| Formula | Symmetry | Method | Remark | Result | expt. |
|---|---|---|---|---|---|
| fluorite ZrO2 | - | r2SCAN meta-GGA | has imaginary modes | largest imaginary phonon frequency -217 cm^-1; ω_max 691 cm^-1; highest Γ-point LO phonon wavenumber 665 cm^-1 | zone-centre LO phonon 680 cm⁻¹ (fluorite) |
| NiPdPt2O6 | Cmmm | r2SCAN+U | has imaginary modes | largest imaginary phonon frequency -72 cm^-1; ω_max 766 cm^-1; highest Γ-point LO phonon wavenumber 745 cm^-1 | - |
| As2 Ba1 O11 Ta2 | #166 | r2SCAN meta-GGA | has imaginary modes | largest imaginary phonon frequency -81 cm^-1; ω_max 1077 cm^-1; highest Γ-point LO phonon wavenumber 1076 cm^-1 | - |
| O8 P2 Rh1 Sr1 | #12 | r2SCAN meta-GGA | has imaginary modes | largest imaginary phonon frequency -55 cm^-1 | - |
| Ba4Ta2O9 | P-3c1 | r2SCAN meta-GGA | has imaginary modes | largest imaginary phonon frequency -46 cm^-1; ω_max 747 cm^-1 | - |
| Bi1 Fe1 O6 Ta1 | #102 | r2SCAN+U | has imaginary modes | largest imaginary phonon frequency -362 cm^-1 | - |
| pyrochlore Sm2Ti2O7 | - | r2SCAN meta-GGA | has imaginary modes | largest imaginary phonon frequency -35 cm^-1; ω_max 784 cm^-1 | - |
| K2NiF4-type Ca2GeO4 | - | r2SCAN meta-GGA | has imaginary modes | largest imaginary phonon frequency -109 cm^-1; ω_max 859 cm^-1; highest Γ-point LO phonon wavenumber 808 cm^-1 | - |
| Ruddlesden-Popper K3Mn2F7 | - | r2SCAN+U | has imaginary modes | largest imaginary phonon frequency -36 cm^-1; ω_max 510 cm^-1; highest Γ-point LO phonon wavenumber 492 cm^-1 | - |
| Br3 Cd1 H4 N1 | #62 | r2SCAN+rVV10 | has imaginary modes | largest imaginary phonon frequency -160 cm^-1; ω_max 3443 cm^-1; highest Γ-point LO phonon wavenumber 3443 cm^-1 | - |
| O5 P1 W1 | #33 | r2SCAN+U | has imaginary modes | largest imaginary phonon frequency -24 cm^-1; ω_max 1259 cm^-1 | - |
| C1 Ga2 Ti6 | #123 | r2SCAN meta-GGA | has imaginary modes | largest imaginary phonon frequency -21 cm^-1; ω_max 694 cm^-1 | - |
| As4 Ge1 S8 | #216 | r2SCAN+rVV10 | has imaginary modes | largest imaginary phonon frequency -21 cm^-1; ω_max 395 cm^-1; highest Γ-point LO phonon wavenumber 395 cm^-1 | - |
| Al1 Ir1 O6 Sr1 | #149 | r2SCAN meta-GGA | has imaginary modes | largest imaginary phonon frequency -91 cm^-1 | - |
| Bi1 K2 Np1 O6 | #225 | r2SCAN meta-GGA | has imaginary modes | largest imaginary phonon frequency -109 cm^-1; ω_max 728 cm^-1 | - |
| Mo1 O6 Ti1 V1 | #102 | r2SCAN+U | has imaginary modes | largest imaginary phonon frequency -247 cm^-1; ω_max 790 cm^-1 | - |
| Al1 Cr3 Se8 V1 | #160 | r2SCAN meta-GGA | has imaginary modes | largest imaginary phonon frequency -331 cm^-1; ω_max 346 cm^-1 | - |
| Cs1 Cu3 Lu2 Se5 | #63 | r2SCAN meta-GGA | has imaginary modes | largest imaginary phonon frequency -32 cm^-1; ω_max 233 cm^-1; highest Γ-point LO phonon wavenumber 233 cm^-1 | - |
| F5 Ni1 Ru1 | #15 | r2SCAN+U | has imaginary modes | largest imaginary phonon frequency -95 cm^-1; ω_max 631 cm^-1; highest Γ-point LO phonon wavenumber 630 cm^-1 | - |
| F11 Fe1 Sn2 | #72 | r2SCAN+U | has imaginary modes | largest imaginary phonon frequency -127 cm^-1; ω_max 698 cm^-1; highest Γ-point LO phonon wavenumber 698 cm^-1 | - |
| NdCrO4 | I41/amd | r2SCAN+U | has imaginary modes | largest imaginary phonon frequency -126 cm^-1; ω_max 956 cm^-1; highest Γ-point LO phonon wavenumber 945 cm^-1 | - |
| BiTiTaO6 | P-31c | r2SCAN meta-GGA | has imaginary modes | largest imaginary phonon frequency -16 cm^-1; ω_max 758 cm^-1 | - |
| CsRb2Sb2Br9 | P-3m1 | r2SCAN+rVV10 | has imaginary modes | largest imaginary phonon frequency -24 cm^-1; ω_max 216 cm^-1 | - |
| Rb3KRe2O9 | P63/mmc | r2SCAN meta-GGA | has imaginary modes | largest imaginary phonon frequency -128 cm^-1; ω_max 929 cm^-1 | - |